Mg3Zn3S4Te2 (P3m1)
functional: DFT-PBEsol
elastic constant C44: 11.37 GPa
Poisson's ratio (Hill average): 0.353
longitudinal speed of sound in a polycrystal: 4.544 km/s
transverse speed of sound in a polycrystal: 2.165 km/s
elastic Debye temperature: 252.0 K

HfCd (P4/nmm, #129), constrained to the HfAg lattice
functional: DFT-r2SCAN
elastic constant C44: 100.9 GPa

Sr2LaTaO6 (R-3, #148)
functional: MACE-MPA-0 (machine-learned potential)
elastic constant C44: 44.60 GPa
Poisson's ratio (Hill average): 0.309
longitudinal speed of sound in a polycrystal: 5.462 km/s
transverse speed of sound in a polycrystal: 2.871 km/s
elastic Debye temperature: 382.4 K

Zr5Ru4Co (P4/mmm)
functional: SevenNet-l3i5 (machine-learned potential)
elastic constant C44: 25.08 GPa
Poisson's ratio (Hill average): 0.414
longitudinal speed of sound in a polycrystal: 4.969 km/s
transverse speed of sound in a polycrystal: 1.907 km/s
elastic Debye temperature: 248.5 K

HfW2Si2C5 (R3m, #160)
functional: PET-OMAD-S (machine-learned potential)
elastic constant C44: 36.87 GPa
Poisson's ratio (Hill average): 0.358
longitudinal speed of sound in a polycrystal: 5.758 km/s
transverse speed of sound in a polycrystal: 2.709 km/s
elastic Debye temperature: 392.9 K

CeNiPb (P63/mmc, #194)
functional: DFT-r2SCAN
elastic constant C44: 42.75 GPa
Poisson's ratio (Hill average): 0.429

Mg3Zn3S4Se2 (P3m1, #156)
functional: PET-OMAD-S (machine-learned potential)
elastic constant C44: 15.10 GPa
Poisson's ratio (Hill average): 0.348
longitudinal speed of sound in a polycrystal: 4.968 km/s
transverse speed of sound in a polycrystal: 2.399 km/s
elastic Debye temperature: 286.7 K

Li2C2N2TeSe (P3m1, #156)
functional: MACE-MPA-0 (machine-learned potential)
elastic constant C44: 4.75 GPa
Poisson's ratio (Hill average): 0.353
longitudinal speed of sound in a polycrystal: 3.510 km/s
transverse speed of sound in a polycrystal: 1.675 km/s
elastic Debye temperature: 190.0 K

ZnHg4Se2Te3 (I-4m2)
functional: SevenNet-l3i5 (machine-learned potential)
elastic constant C44: 17.47 GPa
Poisson's ratio (Hill average): 0.354
longitudinal speed of sound in a polycrystal: 2.812 km/s
transverse speed of sound in a polycrystal: 1.337 km/s
elastic Debye temperature: 139.7 K

Ca4V3O10 (I4/mmm)
functional: SevenNet-0 (machine-learned potential)
elastic constant C44: 58.61 GPa
Poisson's ratio (Hill average): 0.315
longitudinal speed of sound in a polycrystal: 7.447 km/s
transverse speed of sound in a polycrystal: 3.872 km/s
elastic Debye temperature: 565.2 K

Cd2SnMg2Se5 (I4mm)
functional: MACE-MPA-0 (machine-learned potential)
elastic constant C44: 20.51 GPa
Poisson's ratio (Hill average): 0.297
longitudinal speed of sound in a polycrystal: 4.026 km/s
transverse speed of sound in a polycrystal: 2.163 km/s
elastic Debye temperature: 250.9 K

Cs2TaCl4I2 (I4/mmm, #139)
functional: PET-MAD-S 1.6 (machine-learned potential)
elastic constant C44: 8.82 GPa
Poisson's ratio (Hill average): 0.249
longitudinal speed of sound in a polycrystal: 2.154 km/s
transverse speed of sound in a polycrystal: 1.246 km/s
elastic Debye temperature: 125.3 K

NiCo2CuAl4 (R-3m)
functional: MACE-MPA-0 (machine-learned potential)
elastic constant C44: 60.70 GPa
Poisson's ratio (Hill average): 0.321
longitudinal speed of sound in a polycrystal: 6.633 km/s
transverse speed of sound in a polycrystal: 3.408 km/s
elastic Debye temperature: 496.7 K

LaNiCd (P-62m, #189)
functional: MACE-MPA-0 (machine-learned potential)
elastic constant C44: 33.93 GPa
Poisson's ratio (Hill average): 0.332
longitudinal speed of sound in a polycrystal: 3.391 km/s
transverse speed of sound in a polycrystal: 1.700 km/s
elastic Debye temperature: 200.8 K

SrYZn2Ga2 (P-3m1)
functional: SevenNet-l3i5 (machine-learned potential)
elastic constant C44: 18.83 GPa
Poisson's ratio (Hill average): 0.309
longitudinal speed of sound in a polycrystal: 3.792 km/s
transverse speed of sound in a polycrystal: 1.993 km/s
elastic Debye temperature: 233.9 K

Pt6Se (R-3m, #166)
functional: GFN1-xTB (tight binding)
elastic constant C44: 17.60 GPa
Poisson's ratio (Hill average): 0.443
longitudinal speed of sound in a polycrystal: 3.433 km/s
transverse speed of sound in a polycrystal: 1.096 km/s
elastic Debye temperature: 143.8 K